[rVV10] monoclinic Ga2Ge2TeS [#10]: volume = 26 Å3/atom